Simulation summary

With PBE0, we obtain for a N dopant on a C site (site 2 of 2) in 4H-SiC (doped at 1 in 16, biaxially strained by -1% in the (0001) plane) a computed largest gap near EF of 2.225 eV and a computed gap between the highest occupied and lowest unoccupied levels of 0.000 eV. When undoped SiC (4H, P63mc) is measured, the band gap is 3.2 eV (298 K).